{"formula": "Σ73 (661)[1-10] symmetric tilt grain boundary in fcc Al", "xc": "RPBE", "remark": "the same calculation in r2SCAN missed its lab check", "excess energy of the grain boundary per unit area [J/m^2]": 0.367}
{"formula": "Σ3 (55-4)/(-1-18) [1-10] asymmetric tilt GB in bcc Mo", "xc": "DFT-PBEsol", "remark": "the same calculation in r2SCAN missed its lab check", "excess energy of the grain boundary per unit area [J/m^2]": 1.139}
{"formula": "Σ3 [1-10] tilt ATGB in fcc Ir with (7 7 -11) and (-5 -5 13) terminating planes", "xc": "DFT-PBEsol", "remark": "the same calculation in r2SCAN missed its lab check", "excess energy of the grain boundary per unit area [J/m^2]": 1.406}
{"formula": "the asymmetric 48° grain boundary (-1 1 0 2)/(-1 1 0 0) in hcp Ru", "xc": "RPBE", "remark": "not checked against measurements", "excess energy of the grain boundary per unit area [J/m^2]": 1.38}
{"formula": "the Σ93 (825)[11-2] symmetric tilt grain boundary in fcc Cu", "xc": "RPBE", "remark": "the same calculation in r2SCAN missed its lab check", "excess energy of the grain boundary per unit area [J/m^2]": 0.731}
{"formula": "Σ3 (110) twist grain boundary in fcc Rh", "xc": "DFT-PBEsol", "remark": "the same calculation in r2SCAN missed its lab check", "excess energy of the grain boundary per unit area [J/m^2]": 1.370}
{"formula": "(44-5)/(-2-27)[1-10] Σ3 asymmetric tilt GB in CsCl-structured RuAl", "xc": "DFT-PBEsol", "remark": "not checked against measurements", "excess energy of the grain boundary per unit area [J/m^2]": 0.895}
{"formula": "Σ73 (11 5 0)[001] symmetric tilt grain boundary in bcc W", "xc": "DFT-PBEsol", "remark": "the same calculation in r2SCAN missed its lab check", "excess energy of the grain boundary per unit area [J/m^2]": 2.920}